{"formula": "RuPtPdSi₃", "sg": "P4mm, #99", "xc": "MACE-MPA-0 (machine-learned potential)", "remark": "doubtful: it relaxed to a cell whose proportions differ from the given one's by over 8%", "energy of formation [eV/atom]": -0.37}
{"formula": "LiSnH", "sg": "P21/m", "xc": "DFT-PBEsol", "energy of formation [eV/atom]": -0.16}
{"formula": "Ba₂Cu₃Se₂Te₂", "sg": "I4/mmm, #139", "xc": "PET-OMAD-S (machine-learned potential)", "energy of formation [eV/atom]": -0.64}
{"formula": "Co₄Pd₃Ni₃", "sg": "P3m1, #156", "xc": "optB86b-vdW", "remark": "doubtful: it includes the strain energy of another functional's geometry", "energy of formation [eV/atom]": 0.09}
{"formula": "Cu₂CdGeSe₂Te₂", "sg": "P1, #1", "case": "P1 atomic arrangement with 50% mixed pairs", "xc": "PET-MAD-S 1.6 (machine-learned potential)", "energy of formation [eV/atom]": -0.25}
{"formula": "Mg₂La₂Sb₂As", "sg": "I4/mmm, #139", "xc": "MACE-MPA-0 (machine-learned potential)", "energy of formation [eV/atom]": -0.81}
{"formula": "IrRu₄Ag", "sg": "P3m1, #156", "xc": "TPSS", "remark": "doubtful: it includes the strain energy of another functional's geometry", "energy of formation [eV/atom]": 0.12}
{"formula": "HfZr2N", "sg": "Cmmm", "xc": "mBEEF", "energy of formation [eV/atom]": -0.97}
{"formula": "PdAg₃Au₃In₅", "sg": "P3m1, #156", "xc": "DFT (r2SCAN)", "energy of formation [eV/atom]": -0.09}
{"formula": "WPt5", "sg": "P4/mmm", "xc": "DFT (LDA)", "remark": "doubtful: it includes the strain energy of another functional's geometry", "energy of formation [eV/atom]": -0.16}
{"formula": "ScBiRu₂O₆", "sg": "C2/m, #12", "xc": "mBEEF", "remark": "doubtful: it includes the strain energy of another functional's geometry", "energy of formation [eV/atom]": -1.33}
{"formula": "Ga4InAs2Sb3", "sg": "Imm2", "xc": "DFT-PBEsol", "energy of formation [eV/atom]": -0.15}
{"formula": "GdCuF6", "sg": "R-3m", "xc": "DFT-PBEsol", "energy of formation [eV/atom]": -2.59}
{"formula": "Cu2MnI4", "sg": "Fmm2", "xc": "DFT-PBEsol", "energy of formation [eV/atom]": -0.38}
{"formula": "ordered Mg₀.₅Cd₀.₂₅Zn₀.₂₅Te", "sg": "Cm, #8", "xc": "vdW-DF-cx", "energy of formation [eV/atom]": -0.57}
{"formula": "CdSnO₂Br₂", "sg": "P4mm, #99", "xc": "r²SCAN+rVV10", "energy of formation [eV/atom]": -1.19}
{"formula": "C7H5P", "sg": "Pc", "xc": "DFT (r2SCAN)", "remark": "doubtful: it includes the strain energy of another functional's geometry", "energy of formation [eV/atom]": 0.19}
{"formula": "Co₆Ni₂AgAl₆", "sg": "Fmmm, #69", "xc": "N12", "remark": "doubtful: it includes the strain energy of another functional's geometry", "energy of formation [eV/atom]": -0.36}
{"formula": "ordered Mg₀.₈Zn₀.₂Te", "sg": "R3m, #160", "xc": "DFT (r2SCAN)", "energy of formation [eV/atom]": -0.95}
{"formula": "Ga₄NPAs₂", "sg": "P3m1, #156", "xc": "MS-PBEl", "remark": "doubtful: it includes the strain energy of another functional's geometry", "energy of formation [eV/atom]": -0.14}
{"formula": "HfCuGa₂", "sg": "Cmcm, #63", "xc": "DFT (r2SCAN)", "energy of formation [eV/atom]": -0.36}
{"formula": "RuNiPtTi", "sg": "F4̄3m, #216", "xc": "DFT (r2SCAN)", "remark": "doubtful", "energy of formation [eV/atom]": -0.26}
{"formula": "Fe₅Pt₄Mn", "sg": "P4/mmm, #123", "xc": "hybrid DFT (HSE06)", "energy of formation [eV/atom]": -0.40}
{"formula": "FeRu3", "sg": "I4/mmm", "xc": "DFT (LDA)", "remark": "not the ground state; doubtful: it includes the strain energy of another functional's geometry", "energy of formation [eV/atom]": 0.17}